First-principles data

Formula	Space group	Method	r2SCAN phonon thermal conductivity in the a direction at 300 K from Boltzmann transport theory [W/m-K]	Lattice thermal conductivity along the b axis at 300 K (BTE, r2SCAN) [W/m-K]	r2SCAN BTE lattice thermal conductivity along c at 300 K [W/m-K]	Thermal-conductivity-weighted median phonon mean free path at 300 K from r2SCAN BTE calculations [nm]	Direction-averaged phonon thermal conductivity of the isotopically pure crystal at 300 K from the Boltzmann transport equation with r2SCAN [W/m-K]	Relative weight of four-phonon processes in the scattering of heat-conducting phonons at 300 K (r2SCAN Boltzmann transport) [%]	experiment
RhAs2	P21/c	r²SCAN	27.22	30.58	29.48	81.0	28.55	5.0	-
rutile SnO2	#136	r²SCAN+rVV10	39.89	39.89	59.90	78.2	49.24	4.1	thermal conductivity 55 W/(m K) (rutile, in the basal plane), thermal conductivity 51.4 W/(m K) (tetragonal, single crystal, along c, 298 K, laser flash)
orthorhombic SnCa2	-	r²SCAN	1.29	1.64	1.42	12.8	1.47	6.8	-
InCdPS	#160	r²SCAN+rVV10	18.17	18.17	16.51	186.7	18.20	25.2	-